Calculated properties

Within DFT-HSE06, Sn on Zr's site in monoclinic ZrO2 (space group P21/c) (net spin 1 μB at charge +1 and 0 μB at charge 0) (remark: from an extrapolated curve; such values missed their lab check) is found to have a relaxation energy in charge state +1, from the equilibrium geometry of charge state 0 of 0.98 eV and a Huang–Rhys factor on the q = +1 potential energy surface, starting from the q = 0 structure of 26.
The band of the Si-O stretch of O bonded to Ru and Si (the higher in wavenumber of 2 such; one mode per cell) at the reacting site after the step O-H* + O-Ru(EtCp)* → (O)2Ru* + EtCpH (earlier: Ru(EtCp)(dmpd) binds at O-H and loses dmpd as Hdmpd; dmpd = 2,4-dimethylpentadienyl) on amorphous SiO2 surface model (OH coverage = 4.1 nm⁻²) (supercell cross-section 1.5 nm²) was studied in DFT-PBEsol (remark: such values missed their lab check in r2SCAN+rVV10; one small patch, and a learned potential made the glass; the product may have lower forms), where its harm. freq. equals 991 cm⁻¹.